Within r2SCAN+rVV10, the reaction Si-H* + SiH2(NHtBu)2 → Si-SiH2(NHtBu)* + tBuNH2 (ligand exchange on a hydrogen-ended surface) on Si(100)-(2×1), with one H on each dimer atom (1.18 nm² cell) (remark: not checked against measurements) is found to have an E_ads before reaction (negative = bound) of -0.56 eV, an E_rxn (non-interacting reactants to non-interacting products) of 0.24 eV, a ΔE_rxn (separated reactants → separated products, best site found) of 0.16 eV, a pre-desorption reaction energy E_rxn (vs. separated reactants) of -0.07 eV and a volatile by-product desorption energy of 0.31 eV.

The reaction OH* + N2H4 → NHNH2* + H2O (surface group's replacement) on hydroxylated (110) face of rutile SnO2 with 4.7 terminal OH and 4.7 bridging OH per nm² (lateral cell area of 1.29 nm²) was studied in transition-state theory on HSE06-D3(BJ)//r2SCAN+rVV10 (remark: not checked against measurements; a spin crossing wasn't calculated; charge probably enters the slab's conduction band, so it's sensitive to the k-mesh and method; its electronic state is in doubt; sensitive to the slab's thickness), where its log k (base 10, s⁻¹) referenced to the adsorbed state, T = 300 °C equals 1.9 and its log k (base 10, s⁻¹) referenced to the adsorbed state, T = 400 °C equals 3.6.

A C atom (bonded to 3 H and C; one of 6 alike) of intact adsorbed 2,2,6,6-tetramethyl-3,5-heptanedione (enol) on (-111)-oriented monoclinic HfO2 after surface hydroxylation (2.3 × 10¹⁴ terminal and 2.3 × 10¹⁴ bridging OH groups/cm²) (θ = 0.57 nm⁻²) was studied in PBEsol ΔSCF on r2SCAN+rVV10 geometries (remark: its lab check passed, but had no case like this; at best metastable, as a reacted form is lower), where its C 1s core ionization energy (relative to the vacuum level of the surface with no adsorbate, calibrated using one experimental peak) equals 290.08 eV.

Within HSE, substitutional ruthenium on the silicon site in 4H-SiC (space group P63mc) (4H polytype, charge +1, spin 1/2, on the hexagonal site of Si, about C1 symmetry, nucleus: Ru with 4 C at 1.95 to 1.97 Å, part of the defect and with the most spin) (remark: transition-metal guests' couplings missed their lab check; sensitive to the k-mesh; rough, as it's sensitive to the k-mesh; the orbital term is left out, and may be large) is found to have a smallest-magnitude principal value of the ¹⁰¹Ru hyperfine tensor of -2.95 MHz, a ¹⁰¹Ru HFC principal value Ai (middle in magnitude) of 46.0 MHz, a principal ¹⁰¹Ru hyperfine coupling constant (largest in magnitude) of 99.8 MHz and a core-polarization part of the isotropic ¹⁰¹Ru hyperfine coupling of 18.8 MHz.

Within r2SCAN+rVV10//rev-vdW-DF2, N2H4* dissociation into NH2NH* + H* on the Mo(110) surface at an acac coverage of 2.3 nm⁻² (1.75 nm² cell, acac: acetylacetonate) (remark: the same calculation in rev-vdW-DF2 missed its lab check on clean surfaces' barriers; the layer has a lower arrangement that the search missed; any barrier to entering the layer is left out) is found to have an apparent activation energy relative to the gas-phase reactant of -0.83 eV.

Within HSE06 on r2SCAN+rVV10 geometries, Sr-Si codoped zincblende AlN with 4.17% and 4.17% of the cations replaced, respectively (no applied stress, one SQS realization with cell contents Al44Sr2Si2N48) (remark: not checked against measurements) is found to have a ΔE relative to wurtzite of 70.3 meV per formula unit.

Interstitial P in zinc-blende InP (space group F-43m) (charge -1, C2 symmetry, local vibrational mode: the 3rd highest of 4 found about its light atoms, in a phonon gap) was studied in r²SCAN (remark: may depend on the cell's size and k-points), where its E_kin(atom)/E_kin(mode) for one P at 2.17 Å from the defect P equals 0.34, its KE(defect P)/KE(mode) equals 0.33, its fractional contribution to the kinetic energy of the mode from one indium atom located 2.49 Å from the defect phosphorus equals 0.07, its modal KE fraction (nearby In, higher value of 2) equals 0.07, its fractional contribution to the kinetic energy of the mode from one indium atom located 2.44 Å from the defect phosphorus equals 0.04 and its fraction of the mode's kinetic energy on a nearby In atom (smaller contribution of 2 such atoms) equals 0.04.

Within r2SCAN+rVV10, an α-In2Se3-type monolayer of Al2Se3 (in a form that is polar, but stacked as AbBaC, on its own relaxed lattice) (remark: not checked against measurements) is found to have an energy measured from that of the polar configuration of 0.20 meV per 5-atom cell.

The reaction N2H4(g) + CH3* → N2H3* + CH4(g) (exchange with a surface group; the molecule's H atom bonds to the surface group's C atom, and the rest of the molecule stays on the surface) at a surface Ga atom on otherwise clean GaN(10-10) surface (neighbouring N site occupied by H, cell area 1.32 nm²) was studied in transition-state theory on rev-vdW-DF2//r2SCAN+rVV10 (remark: not checked against measurements), where its lg(r/s⁻¹) per free surface site, gas → TS, 1 Torr, 700 °C equals 1.7, its lg(r/s⁻¹) per free surface site, gas → TS, 1 Torr, 900 °C equals 1.7, its lg(r/s⁻¹) per free surface site, gas → TS, 1 Torr, 1100 °C equals 1.8, its log k (base 10, s⁻¹) referenced to the adsorbed state, T = 700 °C equals 3.8, its log k (base 10, s⁻¹) referenced to the adsorbed state, T = 900 °C equals 5.5 and its log k (base 10, s⁻¹) referenced to the adsorbed state, T = 1100 °C equals 6.7.

the isolated neutral Os–Hg diatomic system (lowest-energy electronic state found) was studied in scalar-relativistic r2SCAN, where its relative energy E_rel of the second-lowest vs. the lowest electronic configuration found at 1.1 Å equals 0.46 eV, its relative energy E_rel of the second-lowest vs. the lowest electronic configuration found at 1.2 Å equals 0.84 eV, its relative energy E_rel of the second-lowest vs. the lowest electronic configuration found at 1.3 Å equals 0.72 eV, its relative energy E_rel of the second-lowest vs. the lowest electronic configuration found at 1.4 Å equals 0.50 eV, its relative energy E_rel of the second-lowest vs. the lowest electronic configuration found at 1.5 Å equals 0.30 eV and its relative energy E_rel of the second-lowest vs. the lowest electronic configuration found at 1.8 Å equals 0.10 eV.

perovskite-type CaTiO3 with 2 Nd and 1 vacancy, both on the Ca sublattice, per 8 formula units (lowest-energy arrangement found, fully relaxed cell, space group Pmm2, pseudocubic a ≤ b ≤ c) was studied in LDA (remark: not checked against measurements; the perovskite cell's tilts and polarity may come from its cation order; includes local shifts around the defects), where its mean Ti polar displacement along the a axis equals 0.000 Å, its site-averaged Ti polar displacement δb equals 0.000 Å and its average Ti polar off-centering along c equals 0.126 Å.

Within r2SCAN ΔSCF, a Ga atom (neighbours O at 1.79, 1.83, 1.86 and 1.90 Å; nearest metal Ga at 2.92 Å; 2.4 Å from the defect) at interstitial H (charge +1; as a hydroxyl; nearest metals Ga at 2.4 Å, Ga at 2.4 Å, Ga at 3.0 Å, Ga at 3.1 Å and In at 3.4 Å) in amorphous indium-gallium oxide (1:2 In:Ga) (remark: not checked against measurements; a learned potential made the glass; without the cell's charged background, about 0.2 eV higher per unit of positive charge) is found to have a ΔEB(Ga 2p) with respect to the pristine-film Ga average of 0.58 eV.

the reaction SiH2Cl2* → SiH2Cl* + Cl* on Si-terminated tetragonal WSi2(112) precovered with 4.8 CH3 per nm² (1.24 nm² cell) was studied in RPBE//rev-vdW-DF2 (remark: not checked against measurements; the surface itself rearranges; the layer rearranges into a higher form than its reference, and a lower one may exist), where its reaction energy with each species adsorbed separately equals 1.57 eV.

BAs (space group F-43m) (in biaxial tension in (111), equal strains in the plane, free along its normal) was studied in GGA-PBEsol, where its mean in-plane Cauchy stress at a biaxial strain of 12% equals 25.3 GPa, its mean in-plane Cauchy stress at a biaxial strain of 14% equals 26.7 GPa, its mean in-plane Cauchy stress at a biaxial strain of 16% equals 27.5 GPa, its mean in-plane Cauchy stress at a biaxial strain of 18% equals 27.9 GPa, its mean in-plane Cauchy stress at a biaxial strain of 20% equals 28.0 GPa and its mean in-plane Cauchy stress at a biaxial strain of 22% equals 27.7 GPa.

Substitutional calcium on the aluminum site neighboring substitutional beryllium on the aluminum site in AlN (charge -1, spin 1/2, about C1 symmetry, nucleus: N with 1 Be at 1.79 Å, 2 Al at 1.90 to 1.92 Å and 1 Ca at 2.21 Å, with the most spin) was studied in HSE, where its ¹⁴N HFC principal value Aii (lowest in magnitude) equals -7.59 MHz, its principal component of A(¹⁴N) with the second-largest magnitude equals -7.67 MHz, its ¹⁴N hyperfine A-tensor eigenvalue with the largest absolute value equals 99.5 MHz and its core spin-polarisation contribution to the ¹⁴N Fermi contact term equals -35.5 MHz.

Substitutional phosphorus on the silicon site neighboring substitutional aluminum on the silicon site in sinoite (Si2N2O) (charge +1, spin 1/2, about C1 symmetry, nucleus: Si with 1 O at 1.62 Å and 3 N at 1.70 to 1.76 Å, 1.76 Å from the atom with the most spin) was studied in r2SCAN on HSE06 geometries, where its Voronoi atomic spin population ρ equals -0.004 electrons.

The etch step (*C)2(*CH)CH + H2O(g) → (*C)(*CH)CH(OH) + *CH (H2O breaking the C-C back bond) on diamond(100)(2×1) with a single H on every dimer atom (1.01 nm² slab model) was studied in transition-state theory on HSE06-D3(BJ)//r2SCAN+rVV10 with a CCSD(T) cluster correction (remark: r2SCAN+rVV10 missed its lab check on barriers), where its common logarithm of the rate in s⁻¹ per empty site for crossing the barrier from the gas at 1 Torr and 25 °C equals -89.3, its common logarithm of the rate in s⁻¹ per empty site for crossing the barrier from the gas at 1 Torr and 250 °C equals -49.6, its common logarithm of the rate in s⁻¹ per empty site for crossing the barrier from the gas at 1 Torr and 600 °C equals -28.4 and its decadic logarithm of the barrier-crossing rate constant in s⁻¹ from the adsorbed state at 25 °C equals -83.0.

Within LAK on r2SCAN geometries, Zn2SnO4 (P4122) with Cl on 1.56% of the O sites (7.7×10²⁰ cm⁻³) (periodic array of neutral dopants, site beside 3 Zn and 1 Sn, at the undoped r2SCAN lattice, no spin-orbit coupling) (remark: not checked against measurements) is found to have a host-core-aligned shift of the valence band maximum (VBM) with doping of -0.026 eV, a retained spectral weight at the valence band maximum (VBM) of 96 %, a percentage contribution of chlorine to the valence band maximum (VBM) of 0.2 %, a dopant-induced CB edge shift (host-core reference) of -0.001 eV, an unfolded weight at the conduction band edge Ec of 99 % and a Cl contribution to the conduction band minimum of 0.8 %.

the gas-phase reaction Ru(acac)2(CO) + SiH3OH → RuH(OSiH3)(acac)2(CO) (second reactant: a molecular model of a lone silanol, in its smallest model; surface modeled: silica; acac: acetylacetonate) was studied in transition-state theory with Eckart tunneling on ωB97M-V//ωB97X-D3(BJ) (remark: not checked against measurements), where its log10 of the reaction efficiency k/k_coll at 100 °C in the high-pressure limit equals -23.3, its log10 of the reaction efficiency k/k_coll at 200 °C in the high-pressure limit equals -19.6, its log10 of the reaction efficiency k/k_coll at 300 °C in the high-pressure limit equals -17.3 and its log10 of the reaction efficiency k/k_coll at 400 °C in the high-pressure limit equals -15.6.

Within HSE06 ΔSCF on r2SCAN+rVV10 geometries, an F atom (in ClF; bonded to Cl) of reacted ClF3 (split into ClFO (with O from the slab, with no bond to the surface) and 2 × F (on Al)) on a-Al2O3 (7.2 OH/nm²) (θ = 0.90 nm⁻²) (remark: not checked against measurements; one small patch, and a learned potential made the glass; the surface is metastable, as it has a lower form; other products may be lower; less sure, as electrons probably drifted into a level that the hole pulls down) is found to have a core-level F 1s binding-energy shift relative to F bonded to Cl in gaseous ClF3, a mean over 3 such atoms of -2.26 eV.

Within LAK on r2SCAN geometries, an O atom (bonded to 2 In and 2 Zn; 3.08 Å from the defect) at an O vacancy holding one H (charge -1; as H on metal; the missing O was bonded to 3 In and 1 Zn; nearest metals In at 2.0 Å, In at 2.1 Å, Zn at 2.4 Å, Zn at 3.2 Å and Zn at 3.2 Å) in a-InGaZnO (In:Ga:Zn = 2:1:3) (remark: such values missed their lab check; a learned potential made the glass; it may ionize in a larger cell; metals trap two of the electrons, and in HSE06 such forms are almost never as stable as charge +1; includes a lasting rearrangement of the glass; the sign means little, as η is near 1) is found to have a nuclear quadrupole coupling constant C_Q of ¹⁷O of 2.87 MHz.

An O vacancy holding one H (charge 0; as H on metal; the missing O was bonded to 2 Ga and 1 Zn; nearest metals Ga at 1.7 Å, Ga at 1.9 Å, Zn at 2.6 Å, Ga at 3.0 Å and Ga at 3.2 Å) in a-InGaZnO (In:Ga:Zn = 1:2:1) was studied in HSE06 on r2SCAN geometries (remark: not checked against measurements; a learned potential made the glass; it may ionize in a larger cell; this form is never the stable one in HSE06), where its square root of the second central moment of the full EPR spectrum due to In, Ga and H hyperfine interactions equals 150.9 mT, its root-mean-square width of the entire electron spin resonance spectrum arising from indium, gallium and hydrogen hyperfine interactions (neglecting the nucleus that broadens it most) equals 29.4 mT and its spin participation ratio (as a fraction of a cell of about 170 atoms) equals 0.030.

Mg diffusion along the coincidence interface of Rh(111) with N-terminated TiN(111) (matched at 16:13 surface cells, rotated by 13.9°, TiN strained by -0.4% and -0.4%) was studied in RPBE (remark: the same calculation in r2SCAN missed its lab check; an idealized interface), where its ΔE_sub of Mg relative to the most stable Mg state there equals 0.00 eV and its relative energy of the substitutional Mg–vacancy pair on Rh sites, referenced to the most stable Mg state there equals 0.31 eV.

A Zn atom (bonded to 4 O; 2.78 Å from the defect) at an O vacancy (charge +2; the missing O was bonded to 2 In and 2 Zn; nearest metals In at 2.1 Å, Zn at 2.4 Å, In at 2.6 Å, Zn at 2.8 Å and Zn at 2.8 Å) in a-InGaZnO (In:Ga:Zn = 5:1:3) was studied in HSE06 on r2SCAN geometries (remark: such values missed their lab check; a learned potential made the glass; includes a lasting rearrangement of the glass), where its ⁶⁷Zn NMR quadrupolar coupling parameter C_Q equals 28.8 MHz.

The band of the scissor of CH2 bonded to C and N (mixed with the antisymmetric deformation of CH3 bonded to C; antisymmetric deformation of CH3 bonded to N; one mode per cell) at the reacting site before the step (O)2Hf(NEtMe)2* + H2O → (O)2Hf(NEtMe)(OH)* + HNEtMe (earlier: Hf(NEtMe)4 binds at O-H and loses NEtMe as HNEtMe, then the grafted group loses NEtMe as HNEtMe to another O-H) on amorphous SiO2 with a surface OH density of 4.1 nm⁻² (A_cell = 1.5 nm²) was studied in rev-vdW-DF2 (remark: such values missed their lab check in r2SCAN+rVV10; one small patch, and a learned potential made the glass), where its harmonic frequency ω equals 1460 cm⁻¹.

Within r2SCAN+rVV10//rev-vdW-DF2, adsorbed COOH on Rh(111) (cyclopentadienyl precoverage 1.3 nm⁻²) (lateral cell area: 1.57 nm²) (remark: the same calculation in rev-vdW-DF2 missed its lab check on clean surfaces; the slab's lower magnetic state isn't used; the clean surface's cell may differ in width) is found to have a coverage-induced change in adsorption energy from the clean surface (positive if weaker) of -0.07 eV.

Within RPBE//r2SCAN+rVV10, the reaction CH3* + H* → CH4(g) (recombinative desorption) at neighbouring atoms of two dimers in one row (Ge-CH3 and Sn-H) on otherwise clean Ge(001)-(2×1) surface (lateral cell area of 2.56 nm²) (remark: not checked against measurements) is found to have a ΔE_rxn (separated products) of -0.34 eV, a surface reaction energy excluding product desorption of 0.00 eV and an energy of desorption of the gaseous product of -0.33 eV.

the aqueous oxidation of the Si-Si bond of SiHF2-SiH3 (a cluster model of silicon) by H2O2 with F⁻ (3 further explicit waters, etchant at 1 mol/L, its parts already together, multistep oxidation) was studied in DLPNO-CCSD(T)/CBS//B3LYP-D4 plus ωB97M-V/SMD solvation (remark: this method missed its lab check; no saddle was found, so a constrained structure stands in for it), where its G(TS1) − G(separated reactants) for Si–O formation at 25 °C equals 19.1 kJ/mol.

Substitutional cobalt in Ge (experimental lattice constant, charge state -2, S = 3/2, approximately Td symmetry) was studied in PBEsol on HSE06 geometries, where its total spin population on the Co atoms equals 1.72 electrons and its total spin population on the Ge atoms equals 1.28 electrons.

gaseous SiMe(OSiH3) (name: methyl(siloxo)silicon) was studied in G0W0@ωB97X-D3(BJ)//ωB97X-D3(BJ) (remark: not checked against measurements), where its BE of occupied level 9 (levels counted from the highest, degeneracies grouped) equals 22.6 eV and its BE of occupied level 10 (levels counted from the highest, degeneracies grouped) equals 30.7 eV.

Within r2SCAN+rVV10, the reaction Si-OH + H2S → Si-SH + H2O of one molecule with one Si-OH bond in amorphous SiO2 with one OH group per six Si atoms (Si36O75H6 model) (at one 1.62 Å bond picked for a low product, with the attacked Si bonded to 4 O, and the leaving O to 1 H and 1 Si at an angle of 118° to the bond, before the molecule comes) (remark: the glass is a bond-switching model) is found to have a Bader charge on the attacked Si atom of 3.25 e and a q_Bader(leaving O) of -1.46 e.

a single Zr adatom on Al(110) was studied in GGA-PBEsol (remark: the same calculation in r2SCAN+rVV10 missed its lab check on metal adatoms; the adatom is metastable, as it's lower once it enters or rearranges the surface), where its Eb of the adatom relative to the free atom (negative = bound) equals -6.090 eV.